Computed values

Within r2SCAN+rVV10, orthorhombic WMo2Mn6 (Fmmm) (remark: doubtful: the cell and its end members may not have kept one structure) is found to have an energy of mixing ΔE_mix (reference states: Mn2Mo and Mn2W, both in space group I4/mmm) of 1.563 meV/atom.